According to HSE06 hybrid DFT, the (001) surface plane of orthorhombic Al2GeMn [Cmcm, No. 63] (film thickness 7.9 Å) (remark: doubtful: it includes the strain energy of another functional's geometry) has a surface energy of 1.40 J m⁻².

At the HSE12s level, the (001) surface plane of orthorhombic Ba3Sr [Cmcm, No. 63] (film thickness 6.8 Å) (remark: doubtful: it includes the strain energy of another functional's geometry) shows a surface energy of 0.31 J m⁻².

According to HISS, the (010) surface plane of orthorhombic RuScTa2 [Immm, No. 71] (film thickness 9.0 Å) (remark: doubtful: it includes the strain energy of another functional's geometry) has a surface energy of 2.35 J m⁻².

According to MACE-MPA-0 (machine-learned potential), the (100) surface plane of monoclinic Cu7Ni3 [C2/m, No. 12] (film thickness 12.4 Å) has a surface energy of 1.94 J m⁻².

At the HSE06 hybrid DFT level, the (11-20) surface plane of trigonal CCrMoN [P3m1, No. 156] (film thickness 7.0 Å) (remark: doubtful: it includes the strain energy of another functional's geometry) shows a surface energy of 3.09 J m⁻².

At the DFT (PBEsol) level, the (010) surface plane of orthorhombic Cd4HgSeTe4 [Imm2, No. 44] (film thickness 11.4 Å) shows a surface energy of 0.29 J m⁻².

According to r2SCAN meta-GGA, the (11-20) surface plane of trigonal C2Ge3Sn [P3m1, No. 156] (film thickness 3.6 Å) has a surface energy of 0.84 J m⁻².

At the DFT-LDA level, the (10-10) surface plane of hexagonal Al6Ge2Rh [P-62m, No. 189] (film thickness 5.8 Å) (remark: doubtful: it includes the strain energy of another functional's geometry) shows a surface energy of 0.97 J m⁻².

According to HSE06 hybrid DFT, the (110) surface plane of orthorhombic CaPt2Y [Amm2, No. 38] (film thickness 10.0 Å) (remark: doubtful: it includes the strain energy of another functional's geometry) has a surface energy of 0.91 J m⁻².

At the SG4 level, the (010) surface plane of rhombohedral AsCsPb [R3m, No. 160] (film thickness 19.6 Å) (remark: doubtful: it includes the strain energy of another functional's geometry) shows a surface energy of 0.33 J m⁻².

At the DFT-LDA level, the (0001) surface plane of rhombohedral polonium [R-3m, No. 166] (film thickness 12.6 Å) (remark: doubtful) shows a surface energy of 0.68 J m⁻².

At the HSE06 hybrid DFT level, the (11-20) surface plane of rhombohedral Bi2CaLi2Na2 [R-3m, No. 166] (film thickness 4.9 Å) shows a surface energy of 0.46 J m⁻².